Computed values

* GaSe (Fm$\bar{3}$m): HISS calculated band gap 0.00 eV [experiment: GaSe (phase not stated): band gap = 2.1 eV (indirect)]
* Sc$_{3}$RhGaAl$_{2}$Sn$_{2}$ (Amm2): PBEsol formation energy -0.73 eV/atom
* LaIrGeN, (100) film, ~10 Å thick, indexed on the ordered crystal's axes, outermost Ir replaced by Pd: HSE06 calculated band gap 0.00 eV
* TiPtAu, (001) film, ~8 Å thick, indexed on the ordered crystal's axes, outermost Au replaced by Cu: HSE06 work function 4.84 eV
* MgTi$_{2}$Pd$_{9}$ (P4/mmm), neutral palladium on the magnesium site (PdMg), 48-site supercell: r2SCAN mean outward shift of the defect site's first shell of neighbours -0.004 Å, largest shift of a host atom 0.023 Å
* Zr$_{3}$Fe$_{2}$Ir (P4/mmm): PET-OMat-S (machine-learned potential) shear modulus (Hill average) 52.28 GPa, Young's modulus (Hill average) 141.0 GPa, elastic constant C11 223.3 GPa, elastic constant C12 119.5 GPa, elastic constant C13 116.6 GPa, elastic constant C33 241.4 GPa
* Mg2C3 (Pnnm), (100) surface, 13.2 Å film: LDA calculated band gap 1.11 eV
* Ir$_{4}$Al$_{3}$Sn$_{3}$ (P2/m): r2SCAN+rVV10 formation energy -0.49 eV/atom
* (100)-oriented Pd$_{3}$Ag$_{4}$ surface (Immm), d$_{slab}$ = 4.2 Å: PBEsol calculated band gap 0.00 eV
* RbGeF$_{2}$Cl (P2$_{1}$/m), neutral rubidium vacancy (VRb), 40-site supercell: HSE06 calculated widest gap near the Fermi level 4.339 eV, calculated gap between filled and empty levels 0.000 eV
* YFeB (P4/nmm), neutral yttrium vacancy (VY), relative to the pure elements, supercell of 24 atoms: PBEsol formation energy 3.34 eV
* zinc-blende InP (F-43m), Y substituting for In, 1 in 16: HSE12 calculated widest gap near the Fermi level 1.848 eV, calculated gap between filled and empty levels 1.848 eV [experiment: undoped InP (F-43m): band gap = 1.34 eV (298 K)]
* InGa5Se2S4 (Cm), sheet, 1 layer: LDA (remark: doubtful) hole mass (harmonic mean over directions) 2.560 m_e
* InAlAs$_{2}$ (Amm2), antimony replacing arsenic (SbAs) (next to 1 As), substitution level 1/18: HSE06 substitution energy 0.05 eV
* (110)-oriented TiNi$_{4}$Al$_{5}$ surface (P4/mmm), d$_{slab}$ = 8.0 Å: PBEsol density of states within about 0.2 eV of the Fermi level 0.585 states/eV per atom
* (010)-oriented SrRhBi surface (P2$_{1}$/m), d$_{slab}$ = 6.8 Å: r2SCAN calculated band gap 0.00 eV
* Mg2VO3 (Immm), neutral Mg vacancy, 48-atom cell: r2SCAN mean outward shift of the defect site's first shell of neighbours 0.143 Å, largest shift of a host atom 0.169 Å
* (100)-oriented In$_{3}$Ga$_{2}$Sn$_{2}$ surface (C2/m), d$_{slab}$ = 5.1 Å: HSE06 calculated band gap 0.00 eV
* Hf$_{4}$CuGaC$_{2}$ (P$\bar{6}$m2), neutral gallium on the hafnium site (GaHf) (site 2 of 2), 32-site supercell: r2SCAN+SOC density of states within about 0.4 eV of the Fermi level 0.412 states/eV per atom
* body-centered cubic Ta, chromium at a substitutional site (CrTa), substitution level 1/32: SOGGA density of states within about 0.4 eV of the Fermi level 1.241 states/eV per atom
* Sn$_{2}$PtSe$_{6}$ (P$\bar{3}$1m), sheet, number of layers: 2: rVV10 cleavage energy 0.39 J/m2
* Ti$_{4}$SnC$_{2}$Se (P$\bar{6}$m2), neutral titanium on the tin site (TiSn), 32-site supercell: r2SCAN density of states within about 0.4 eV of the Fermi level 0.506 states/eV per atom
* bixbyite In2O3 (Ia-3), Ti substituting for In (site 1 of 2), 1 in 16: r2SCAN+D3(BJ)-ATM substitution energy -3.10 eV
* Ca$_{3}$Ag$_{3}$Ga (P$\bar{1}$), cadmium replacing gallium (CdGa), substitution level 1/4: LDA density of states within about 0.4 eV of the Fermi level 0.571 states/eV per atom
* Mg$_{2}$SbPO$_{6}$ (Cmcm): MACE-MPA-0 (machine-learned potential) shear modulus (Hill average) 34.22 GPa, Young's modulus (Hill average) 89.79 GPa, highest zone-centre vibration of the computed cell 1099 cm⁻¹, Poisson's ratio (Hill average) 0.312, longitudinal speed of sound in a polycrystal 5.655 km/s, transverse speed of sound in a polycrystal 2.956 km/s
* Ru$_{4}$CoAl$_{5}$ (P4/mmm): PBEsol+DMFT calculated band gap 0.00 eV
* Ca$_{2}$AgBiSe$_{4}$ (P2/m), neutral bismuth vacancy (VBi), 32-site supercell: PBEsol (remark: doubtful: the moment doesn't fit the electron count, so bands are partly filled on this k-mesh) calculated widest gap near the Fermi level 0.896 eV, calculated gap between filled and empty levels 0.000 eV
* CaTaN2 (R-3m), (11-20) surface, 9.4 Å film: MVS work function 2.17 eV
* B2 RuSi, platinum replacing ruthenium (PtRu), substitution level 1/16: r2SCAN lattice constant a 2.924 Å, mean distance from the doped site to its 8 nearest neighbours 2.592 Å, change in volume per atom 1.039 %
* Pt$_{6}$Ni$_{2}$Al (C2/m): r2SCAN volume 14.2 Å³/atom
* (001)-oriented Rh$_{5}$NiIn$_{6}$ surface (P2/m), d$_{slab}$ = 6.8 Å: optB88-vdW (remark: doubtful: it includes the strain energy of another functional's geometry) surface energy 1.14 J/m2
* rutile TiO$_{2}$, cerium replacing titanium (CeTi), substitution level 1/8: r2SCAN calculated widest gap near the Fermi level 2.081 eV, calculated gap between filled and empty levels 2.081 eV [experiment: undoped TiO2 (rutile, P42/mnm): band gap = 3.06 eV (direct)]